{"compound": "ε-GaTe", "system": "2D form, thickness of 2 layers", "method": "PBE+rVV10L", "remark": "doubtful", "ionization potential [eV]": 4.84, "observed": "GaTe (C2/m): ionisation energy = 4.95 eV"}
{"compound": "(100)-oriented monoclinic PtNiAl2 surface", "space_group": "P21", "system": "thickness t = 14.2 Å", "method": "GGA-PBE", "remark": "doubtful: it includes the strain energy of another functional's geometry", "surface energy γ [J/m2]": 1.52}
{"compound": "trigonal TaMnSi", "space_group": "P31m", "system": "Ge at the Si position (next to 6 Mn and 3 Ta), 1 in every 9 substituted", "method": "GGA-PBE", "D(E) averaged from about 0.4 eV below to about 0.4 eV above EF [states/eV per atom]": 0.666, "near-EF spin polarization [%]": 15.47, "net magnetic moment of the simulation cell (spin only) [μ_B]": 6.297, "largest on-site spin moment [μ_B]": 0.945}
{"compound": "(111)-oriented cubic Zr3Al surface", "space_group": "Pm-3m", "system": "thickness t = 7.6 Å", "method": "r²SCAN", "calculated band gap [eV]": 0.00, "observed": "bulk Zr3Al (Pm-3m): band gap = 0 eV (a metal, no gap)"}
{"compound": "monoclinic GeSn3Si2N8", "space_group": "Pm", "method": "r²SCAN", "remark": "doubtful", "direction-averaged hole mass mh (harmonic mean) [m_e]": 9.247}
{"compound": "TiSi", "system": "(010) thin film, thickness t ≈ 13 Å", "method": "optB88-vdW", "D(E) averaged from about 0.2 eV below to about 0.2 eV above EF [states/eV per atom]": 0.675}
{"compound": "monoclinic Ga3Al2P3As2", "space_group": "Cm", "system": "Se at the As position (next to 3 Al and 1 Ga), 1 in every 6 substituted", "method": "GGA-PBE", "lattice parameter a [Å]": 13.19, "unit cell dimension b [Å]": 3.962, "c lattice constant [Å]": 9.702, "average distance from the dopant site to its 4 nearest neighbors [Å]": 2.562, "change in cell volume per atom [%]": 0.432}
{"compound": "Ti2BC", "system": "(100) thin film, thickness ≈ 9 Å, indices referred to the ordered cell, Zr substituted for the outermost Ti", "method": "GGA-PBEsol", "average distance from each atom to its closest neighbor [Å]": 2.016, "thickness d from the bottommost to the topmost atom [Å]": 7.768, "distance from a substituent to the closest unsubstituted atom of the slab [Å]": 2.188}